Simulation summary

rock-salt chromium mononitride by DFT-LDA (remark: not the ground state) -> Debye temperature (elastic) 677.6 K